Within PBE, MnPtGa [F-43m] (on the lattice of MnPtSb) is found to have a lowest optical phonon frequency at Γ (imaginary shown as negative) of 104.1 cm^-1.
Within optB88-vdW, TaN (tantalum nitride) [P63/mmc, hexagonal] (-3% biaxial strain in the (0001) plane) is found to have a lowest optical phonon frequency at Γ (imaginary shown as negative) of 151.2 cm^-1.
Within PET-OMat-S (machine-learned potential), ordered InP0.5Sb0.5 [R3m, rhombohedral] is found to have a lowest optical phonon frequency at Γ (imaginary shown as negative) of 37.55 cm^-1.
GaAlAs2 [P3m1] (+2% biaxial strain in the (0001) plane) was studied in AM05, where its lowest optical phonon frequency at Γ (imaginary shown as negative) equals 62.62 cm^-1.
Within PBE, Lu [P63/mmc] is found to have a lowest optical phonon frequency at Γ (imaginary shown as negative) of 68.76 cm^-1.
Within PBE, CsGeI2Br [Pmmm] (+2% biaxial strain in the (001) plane, other dimensions held) is found to have a lowest optical phonon frequency at Γ (imaginary shown as negative) of -131.9 cm^-1.
Within LAK, Rb2Se (rubidium selenide) [Fm-3m, cubic] (on the lattice of Rb2S) is found to have a lowest optical phonon frequency at Γ (imaginary shown as negative) of 90.96 cm^-1.
Within r2SCAN, CsCl-type ruthenium aluminide (+1% biaxial strain in the (111) plane) is found to have a lowest optical phonon frequency at Γ (imaginary shown as negative) of 308.8 cm^-1.
the calcium bismuth tantalum oxide Ca2BiTaO6 [P4/mmm, tetragonal] was studied in PBE, where its lowest optical phonon frequency at Γ (imaginary shown as negative) equals -252.1 cm^-1.
TiS2 [P-3m1] (+3% biaxial strain in the (0001) plane) was studied in LDA, where its lowest optical phonon frequency at Γ (imaginary shown as negative) equals 148.3 cm^-1.
zinc-blende indium arsenide (+1.5% uniaxial strain along [111]) was studied in PET-OMat-S+D3(BJ) (machine-learned potential), where its lowest optical phonon frequency at Γ (imaginary shown as negative) equals 205.1 cm^-1.
Experiment gives unstrained TiO2 (anatase, I41/amd) an electronic permittivity of 6.25 (single crystal, from square of refractive index), a refractive index of 2.55 (in air) and a size of the birefringence of 0.073 (at 589 nm, uniaxial negative). anatase titanium dioxide [I41/amd, tetragonal] (+1% biaxial strain in the (001) plane) was studied in PBEsol, where its lowest optical phonon frequency at Γ (imaginary shown as negative) equals 121.6 cm^-1, its mean electronic dielectric constant ε∞ equals 6.753, its isotropically averaged refractive index n(λ → ∞) equals 2.599 and its birefringence Δn (ne − no) equals -0.103.
Within PET-OMAD-S (machine-learned potential), Sn3SeTe2 [P-3m1, trigonal] (at 2 GPa) is found to have a lowest optical phonon frequency at Γ (imaginary shown as negative) of 54.81 cm^-1.
Within MEAM (force field), L12 Fe3Pt (at 9 GPa) is found to have a lowest optical phonon frequency at Γ (imaginary shown as negative) of 155.8 cm^-1.
intermetallic Au4InBi [R3, rhombohedral] (+3% uniaxial strain along [0001], other dimensions held) was studied in LDA, where its lowest optical phonon frequency at Γ (imaginary shown as negative) equals -27.14 cm^-1.
Within PBEsol, ordered Sn0.25Ge0.75 [P63mc, hexagonal] (-1% biaxial strain in the (0001) plane) is found to have a lowest optical phonon frequency at Γ (imaginary shown as negative) of 37.29 cm^-1.
Within PBEsol, Hg2SSe [P3m1] is found to have a lowest optical phonon frequency at Γ (imaginary shown as negative) of 21.93 cm^-1.
ScLuO3 [R-3c] was studied in MACE-MPA-0 (machine-learned potential), where its lowest optical phonon frequency at Γ (imaginary shown as negative) equals -238.2 cm^-1.
Within PBEsol, rock-salt LaP [Fm-3m] (+1.5% biaxial strain in the (001) plane) is found to have a lowest optical phonon frequency at Γ (imaginary shown as negative) of 143.7 cm^-1.
ordered In0.5Ga0.5N [P3m1, trigonal] was studied in LDA, where its lowest optical phonon frequency at Γ (imaginary shown as negative) equals 105.9 cm^-1.
the scandium titanium nitride ScTiN2 [P4/mmm, tetragonal] (at 5 GPa) was studied in LDA, where its lowest optical phonon frequency at Γ (imaginary shown as negative) equals 297.8 cm^-1.
ZrTi3O8 [P2] was studied in r2SCAN, where its lowest optical phonon frequency at Γ (imaginary shown as negative) equals 122.3 cm^-1.
cubic lead titanate [Pm-3m, cubic] was studied in revTPSS, where its lowest optical phonon frequency at Γ (imaginary shown as negative) equals -89.65 cm^-1.
Within PBEsol, AuTlTe2 [I-4m2] is found to have a lowest optical phonon frequency at Γ (imaginary shown as negative) of 40.41 cm^-1.
NiCo2S4 (nickel cobalt sulfide) [C2/m, monoclinic] was studied in PET-OMat-S (machine-learned potential), where its lowest optical phonon frequency at Γ (imaginary shown as negative) equals 123.4 cm^-1.
Within PBEsol, the hafnium molybdenum nitride HfMoN2 [P-3m1, trigonal] is found to have a lowest optical phonon frequency at Γ (imaginary shown as negative) of 157.1 cm^-1.
Within r2SCAN, fluorite-type CoSi2 [Fm-3m] (at 10 GPa) is found to have a lowest optical phonon frequency at Γ (imaginary shown as negative) of 372.0 cm^-1.
intermetallic RuNiAl2 [P4/mmm, tetragonal] was studied in PET-OMat-S (machine-learned potential), where its lowest optical phonon frequency at Γ (imaginary shown as negative) equals 160.8 cm^-1.
In experiments on Ti0.5Zr0.5O2 (Pbcn), the refractive index is 2.2 (film, at 500 nm). ordered Ti0.5Zr0.5O2 [Cmmm, orthorhombic] (on the lattice of TiGeO4) was studied in PBE, where its lowest optical phonon frequency at Γ (imaginary shown as negative) equals -144.3 cm^-1, its mean electronic dielectric constant ε∞ equals 6.263 and its isotropically averaged refractive index n(λ → ∞) equals 2.503.
Within PBEsol+D3(BJ), beta-gallium selenide is found to have a lowest optical phonon frequency at Γ (imaginary shown as negative) of 26.50 cm^-1.
Within EAM (force field), intermetallic Fe6CoPt5 [P4/mmm, tetragonal] is found to have a lowest optical phonon frequency at Γ (imaginary shown as negative) of 64.61 cm^-1.
tetragonal molybdenum digermanide (+0.5% biaxial strain in the (001) plane) was studied in PBEsol, where its lowest optical phonon frequency at Γ (imaginary shown as negative) equals 189.1 cm^-1.